First-principles data

| crystal | space group | case | method | remark | activation energy for Ni-vacancy-mediated diffusion at equilibrium under Ni-rich conditions, referenced to the most stable site [eV] | equilibrium activation energy Q for diffusion via Ni vacancies in the Si-rich limit, measured from its lowest-energy site [eV] |
|---|---|---|---|---|---|---|
| Ni₂Si (dinickel silicide) | Pnma | Ta solute, chemical-potential range limited by precipitation of the pure elements or by vacancies forming spontaneously, without other compounds as competing phases | RPBE on r2SCAN geometries | the same calculation in r2SCAN missed its lab check | 3.46 | 1.71 |